Relaxed structures from a DFT study of CH3CCHC(CH2)O adsorbed on Al/Cu-terminated θ-CuAl2(101)

They can include metastable forms and reference structures, such as a clean host or a free molecule. Learned potentials proposed many of the starting structures, and made any amorphous part.

A slab (Al48C5Cu24H6O), relaxed in rev-vdW-DF2 with the first 30 atoms held:
84
Lattice="12.0884 0 0 -3.0221 11.6434 0 0 0 22.5" pbc="T T F"
Al 3.979 2.763 6
Al 10.023 2.763 6
Al 0.957 6.644 6
Al 7.001 6.644 6
Al -2.065 10.525 6
Al 3.979 10.525 6
Cu 0 1.254 6.348
Cu 6.044 1.254 6.348
Cu 3.022 5.135 6.348
Cu 9.066 5.135 6.348
Cu 0 9.016 6.348
Cu 6.044 9.016 6.348
Al 0.957 3.626 6.696
Al 7.001 3.626 6.696
Al 3.979 7.507 6.696
Al 10.023 7.507 6.696
Al 0.957 11.388 6.696
Al 7.001 11.388 6.696
Al 2.065 1.235 7.896
Al 8.11 1.235 7.896
Al -0.957 5.116 7.896
Al 5.088 5.116 7.896
Al 2.065 8.997 7.896
Al 8.11 8.997 7.896
Cu 3.022 3.607 8.244
Cu 9.066 3.607 8.244
Cu 0 7.488 8.244
Cu 6.044 7.488 8.244
Cu 3.022 11.369 8.244
Cu 9.066 11.369 8.244
Al 5.106 2.093 8.633
Al 11.124 2.057 8.586
Al 2.01 5.952 8.607
Al 8.104 5.975 8.59
Al 5.048 9.839 8.579
Al -0.974 9.854 8.586
Al 6.991 11.322 9.713
Al 0.988 3.555 9.82
Al 7.058 3.616 9.805
Al 3.989 7.446 9.753
Al 10.001 7.467 9.797
Al 0.973 11.332 9.757
Cu 3.019 2.03 10.149
Cu 6.043 5.934 10.126
Cu 2.99 9.797 10.144
Cu 9.049 9.828 10.116
Cu 9.043 2.055 10.191
Cu -0.087 5.931 10.246
Al 10.275 4.199 10.357
Al 1.04 0.447 10.478
Al 6.973 0.503 10.521
Al 3.989 4.351 10.484
Al 0.935 8.254 10.519
Al 6.989 8.326 10.456
Al 11.141 1.859 11.616
Al 2.039 5.863 11.562
Al 5.014 9.748 11.645
Al 5.035 1.993 11.721
Al -1.025 9.734 11.689
Cu 3.079 0.378 12.043
Cu 9.052 0.391 11.976
Cu 5.991 4.3 11.991
Cu 3.042 8.167 12.022
Cu 8.99 8.303 12.005
Al 7.697 6.141 12.079
Cu 0.07 4.237 12.169
Al 7.689 10.339 12.34
Al 1.708 2.413 12.373
Al 7.738 2.545 12.369
Al 4.659 6.371 12.351
Al 1.661 10.229 12.358
Al -1.395 6.658 12.48
O 9.209 5.391 12.904
C 9.584 4.366 13.727
C -0.369 5.587 13.803
C 8.607 3.397 14.126
C -1.147 4.438 14.122
H 1.493 6.641 14.24
H 7.682 3.84 14.52
C 0.782 5.942 14.708
H 9.009 2.638 14.807
H -0.801 3.7 14.856
H 1.345 5.054 15.047
H 0.391 6.451 15.608

A slab (Al48C5Cu24H6O), relaxed in rev-vdW-DF2 with the first 30 atoms held:
84
Lattice="12.0884 0 0 -3.0221 11.6434 0 0 0 22.5" pbc="T T F"
Al 3.979 2.763 6
Al 10.023 2.763 6
Al 0.957 6.644 6
Al 7.001 6.644 6
Al -2.065 10.525 6
Al 3.979 10.525 6
Cu 0 1.254 6.348
Cu 6.044 1.254 6.348
Cu 3.022 5.135 6.348
Cu 9.066 5.135 6.348
Cu 0 9.016 6.348
Cu 6.044 9.016 6.348
Al 0.957 3.626 6.696
Al 7.001 3.626 6.696
Al 3.979 7.507 6.696
Al 10.023 7.507 6.696
Al 0.957 11.388 6.696
Al 7.001 11.388 6.696
Al 2.065 1.235 7.896
Al 8.11 1.235 7.896
Al -0.957 5.116 7.896
Al 5.088 5.116 7.896
Al 2.065 8.997 7.896
Al 8.11 8.997 7.896
Cu 3.022 3.607 8.244
Cu 9.066 3.607 8.244
Cu 0 7.488 8.244
Cu 6.044 7.488 8.244
Cu 3.022 11.369 8.244
Cu 9.066 11.369 8.244
Al 5.08 2.058 8.586
Al 11.15 2.093 8.632
Al 2.06 5.976 8.59
Al 8.054 5.952 8.606
Al -0.996 9.84 8.579
Al 5.071 9.854 8.586
Al 0.947 11.323 9.713
Al 1.014 3.616 9.805
Al 7.033 3.555 9.821
Al 10.034 7.446 9.753
Al 3.957 7.468 9.797
Al 7.018 11.332 9.757
Cu 9.064 2.03 10.149
Cu 0 5.934 10.126
Cu 3.006 9.828 10.116
Cu 9.036 9.798 10.144
Cu 3 2.056 10.191
Cu 5.958 5.931 10.245
Al 4.231 4.201 10.357
Al 7.085 0.447 10.478
Al 0.929 0.504 10.521
Al 10.036 4.349 10.484
Al 0.946 8.325 10.457
Al 6.98 8.255 10.518
Al 5.098 1.86 11.616
Al 8.086 5.864 11.559
Al -1.028 9.749 11.644
Al 11.08 1.993 11.722
Al 5.02 9.734 11.689
Cu 3.008 0.392 11.976
Cu 9.124 0.378 12.042
Cu -0.05 4.3 11.993
Cu 9.088 8.168 12.021
Cu 2.945 8.304 12.005
Al 1.656 6.141 12.081
Cu 6.116 4.238 12.168
Al 1.646 10.341 12.34
Al 7.753 2.412 12.373
Al 1.698 2.547 12.371
Al -1.383 6.371 12.351
Al 7.706 10.229 12.358
Al 4.652 6.662 12.479
O 3.17 5.393 12.906
C 3.549 4.368 13.728
C 5.681 5.594 13.8
C 2.575 3.397 14.127
C 4.907 4.443 14.121
H 7.541 6.654 14.232
H 1.652 3.839 14.529
C 6.836 5.95 14.701
H 2.981 2.635 14.803
H 5.256 3.705 14.854
H 7.405 5.064 15.033
H 6.448 6.454 15.605

A slab (Al48C5Cu24H6O), relaxed in rev-vdW-DF2 with the first 30 atoms held:
84
Lattice="12.0884 0 0 -3.0221 11.6434 0 0 0 22.5" pbc="T T F"
Al 3.979 2.763 6
Al 10.023 2.763 6
Al 0.957 6.644 6
Al 7.001 6.644 6
Al -2.065 10.525 6
Al 3.979 10.525 6
Cu 0 1.254 6.348
Cu 6.044 1.254 6.348
Cu 3.022 5.135 6.348
Cu 9.066 5.135 6.348
Cu 0 9.016 6.348
Cu 6.044 9.016 6.348
Al 0.957 3.626 6.696
Al 7.001 3.626 6.696
Al 3.979 7.507 6.696
Al 10.023 7.507 6.696
Al 0.957 11.388 6.696
Al 7.001 11.388 6.696
Al 2.065 1.235 7.896
Al 8.11 1.235 7.896
Al -0.957 5.116 7.896
Al 5.088 5.116 7.896
Al 2.065 8.997 7.896
Al 8.11 8.997 7.896
Cu 3.022 3.607 8.244
Cu 9.066 3.607 8.244
Cu 0 7.488 8.244
Cu 6.044 7.488 8.244
Cu 3.022 11.369 8.244
Cu 9.066 11.369 8.244
Al 5.096 2.095 8.632
Al 11.071 2.072 8.602
Al 2.054 5.977 8.579
Al 8.087 5.967 8.578
Al -0.986 9.84 8.586
Al 5.062 9.847 8.578
Al 0.952 3.556 9.739
Al 10.032 7.456 9.722
Al 0.953 11.325 9.741
Al 7.019 11.312 9.72
Al 7.024 3.606 9.799
Al 3.995 7.451 9.753
Cu 2.988 2.034 10.138
Cu 0.007 5.927 10.118
Cu 2.998 9.802 10.133
Cu 9.043 9.787 10.15
Cu 9.008 2.086 10.245
Cu 6.064 5.932 10.195
Al 0.944 0.477 10.507
Al 7.01 0.481 10.521
Al 3.855 4.44 10.453
Al 10.043 4.418 10.473
Al 7.036 8.213 10.524
Al 0.933 8.285 10.494
Al 11.097 2.005 11.63
Al 5.053 9.716 11.616
Al 5.004 1.933 11.653
Al 8.121 5.829 11.75
Al 1.976 5.941 11.698
Al -1.024 9.746 11.673
Cu 2.998 0.41 12.025
Cu 9.149 0.35 11.956
Cu 0.03 4.317 12.02
Cu 5.752 4.261 11.95
Cu 9.095 8.147 12.033
Cu 3.003 8.225 12.028
Al 1.656 2.514 12.336
Al -1.246 6.484 12.28
Al 4.651 6.468 12.339
Al 1.667 10.327 12.323
Al 7.708 2.641 12.404
Al 7.727 10.218 12.362
O 7.963 4.47 13.094
C 7.697 2.085 14.312
H 6.572 0.257 14.519
C 7.993 4.511 14.49
H 8.173 6.635 14.645
H 8.314 0.047 14.666
C 7.486 0.733 14.918
C 7.86 3.19 15.08
C 8.098 5.675 15.156
H 7.398 0.777 16.016
H 7.862 3.148 16.177
H 8.116 5.667 16.244

A slab (Al48C5Cu24H6O), relaxed in rev-vdW-DF2 with the first 30 atoms held:
84
Lattice="12.0884 0 0 -3.0221 11.6434 0 0 0 22.5" pbc="T T F"
Al 3.979 2.763 6
Al 10.023 2.763 6
Al 0.957 6.644 6
Al 7.001 6.644 6
Al -2.065 10.525 6
Al 3.979 10.525 6
Cu 0 1.254 6.348
Cu 6.044 1.254 6.348
Cu 3.022 5.135 6.348
Cu 9.066 5.135 6.348
Cu 0 9.016 6.348
Cu 6.044 9.016 6.348
Al 0.957 3.626 6.696
Al 7.001 3.626 6.696
Al 3.979 7.507 6.696
Al 10.023 7.507 6.696
Al 0.957 11.388 6.696
Al 7.001 11.388 6.696
Al 2.065 1.235 7.896
Al 8.11 1.235 7.896
Al -0.957 5.116 7.896
Al 5.088 5.116 7.896
Al 2.065 8.997 7.896
Al 8.11 8.997 7.896
Cu 3.022 3.607 8.244
Cu 9.066 3.607 8.244
Cu 0 7.488 8.244
Cu 6.044 7.488 8.244
Cu 3.022 11.369 8.244
Cu 9.066 11.369 8.244
Al 5.095 2.077 8.625
Al 11.131 2.092 8.589
Al 2.023 5.958 8.593
Al 8.107 5.97 8.595
Al 5.062 9.849 8.581
Al -0.956 9.856 8.592
Al 3.984 7.454 9.745
Al 7.002 11.327 9.719
Al 0.958 3.578 9.819
Al 7.036 3.594 9.762
Al 10.015 7.445 9.838
Al 0.979 11.331 9.757
Cu 3.028 2.044 10.149
Cu 9.067 2.06 10.149
Cu 6.032 5.947 10.137
Cu 3.011 9.81 10.143
Cu 9.07 9.838 10.103
Cu -0.056 5.937 10.233
Al 10.056 4.399 10.432
Al 1.038 0.473 10.483
Al 6.992 0.532 10.531
Al 4.008 4.351 10.496
Al 0.954 8.264 10.522
Al 7.012 8.286 10.524
Al 11.148 1.958 11.568
Al 2.061 5.872 11.556
Al 5.048 9.788 11.639
Al 5.096 2.026 11.712
Al -0.994 9.757 11.708
Al 8.07 5.924 11.772
Cu 3.098 0.417 12.043
Cu 9.08 0.45 11.978
Cu 6.067 4.318 11.984
Cu 3.068 8.186 12.019
Cu 9.04 8.35 11.998
Cu 0.038 4.296 12.166
Al 4.7 6.391 12.339
Al 1.696 10.269 12.348
Al 7.716 10.383 12.33
Al 1.728 2.481 12.357
Al 7.931 2.714 12.366
Al -1.328 6.81 12.655
O 9.271 5.633 13.261
C -0.205 5.672 13.841
C 9.715 4.508 13.88
C 8.781 3.482 14.202
C -0.974 4.518 14.152
H 1.7 6.683 14.207
H 7.835 3.853 14.615
C 1.006 5.973 14.684
H 9.204 2.657 14.786
H -0.589 3.737 14.819
H 1.573 5.063 14.951
H 0.675 6.447 15.626
